Crystal	Theory	Minimum interfacial distance [angstrom]	Potential step due to the interface dipole [eV]
P-3m1 TiTe2(0001) on Fm-3m BaSe(100)	r2SCAN+rVV10	3.72	0.678
hexagonal YSi2(10-10) on CaS(100)	r2SCAN+rVV10	2.83	1.55
Ag(111) on AlSb(111)B, coincidence cell 2	r2SCAN+rVV10	2.62	-0.755
Fd-3m LaPt2(100) on F-43m BeTe(100), fit 2	r2SCAN+rVV10	2.17	-1.81
SrSn(010) on AlN(11-20), coincidence cell 2	r2SCAN+rVV10	2.59	-1.16
Fm-3m Cu(100) on Pm-3m KTaO3(100)	r2SCAN+rVV10	2.01	2.47
PtGe2(010) on AlN(10-10)	r2SCAN+rVV10	1.95	0.459
HfRu(100) on SnO2(100), coincidence cell 3	r2SCAN+rVV10	1.99	-1.14
Ta3Al2C(100) on LiCl(100)	r2SCAN+rVV10	2.15	1.25
tetragonal YSi2(001) on cubic ZnS(110)	r2SCAN+rVV10	2.27	-0.464
Ag3Sn(100) on GdVO4(110)	r2SCAN+rVV10	2.29	-0.223
Pd5B2(100) on cubic ZnS(110)	r2SCAN+rVV10	2.38	-0.454
Pm-3m LaSn3(111) on P63/mmc BN(0001)	r2SCAN+rVV10	3.70	0.591
Mo(100) on rhombohedral Al2O3(01-12)	r2SCAN+rVV10	2.19	0.593
Pt(100) on BaCeO3(010)	r2SCAN+rVV10	2.04	2.94
TaSi2(10-11) on cubic GaN(110)	r2SCAN+rVV10	1.74	-0.0710
Ti2C(111) on AlN(0001)A	r2SCAN+rVV10	1.93	-0.581
In(110) on InSe(0001) (P6_3/mmc)	r2SCAN+rVV10	3.55	-0.272
SrTiO3(100) on Ge(100)	r2SCAN+rVV10	1.99	-0.670
Fm-3m Au(111) on P2/c LuTaO4(010)	r2SCAN+rVV10	2.70	0.445
Pt(111) on V2O5(001)	r2SCAN+rVV10	2.03	-1.57
SrSn2As2(0001) on AlN(11-20)	r2SCAN+rVV10	2.29	-0.185
P63/mmc Co(0001) on P3121 AlPO4(0001)	r2SCAN+rVV10	2.04	-0.960
Na(100) on MgSb2O6(100)	r2SCAN+rVV10	2.18	-3.31